DFT results

[PET-OMAD-S (machine-learned potential)] wurtzite aluminum nitride, biaxially strained by +2.4% in the (0001) plane: strain energy per atom = 15.54 meV/atom, average in-plane stress (tensile positive) = 9.476 GPa
[r2SCAN meta-GGA] SrAlSiH (P3m1, #156), ε_biax = -2.25% in the (0001) plane, all other strains zero: strain energy per atom = 12.44 meV/atom, average in-plane stress (tensile positive) = -4.777 GPa
[MACE-MPA-0 (machine-learned potential)] ordered Mg0.5Zn0.5O (P3m1, #156), biaxially strained by -0.75% in the (0001) plane: strain energy per atom = 0.916 meV/atom, average in-plane stress (tensile positive) = -1.613 GPa
[PBEsol+D3(BJ)] Al2BAs3 (I-4m2, #119), biaxially strained by -1.5% in the (110) plane: strain energy per atom = 3.896 meV/atom, average in-plane stress (tensile positive) = -2.208 GPa
[MACE-MPA-0+D3(BJ) (machine-learned potential)] rutile stannic oxide (P4_2/mnm, #136), biaxially strained by -1% in the (001) plane: strain energy per atom = 2.170 meV/atom, average in-plane stress (tensile positive) = -2.862 GPa
[PET-MAD-S 1.6 (machine-learned potential)] wurtzite indium(III) nitride (P6_3mc, #186), biaxially strained by +3% in the (0001) plane: strain energy per atom = 20.82 meV/atom, average in-plane stress (tensile positive) = 6.826 GPa
[rigid-ion Morse (force field)] B3 zinc(II) oxide, under uniaxial strain of -2.4% in the [110] direction: strain energy per atom = 2.338 meV/atom, uniaxial tensile stress (negative in compression) = -2.748 GPa
[DFT (PBEsol)] otavite (cadmium carbonate) (R-3c, #167), under uniaxial strain of +1.5% in the [0001] direction: strain energy per atom = 0.415 meV/atom, uniaxial tensile stress (negative in compression) = 0.838 GPa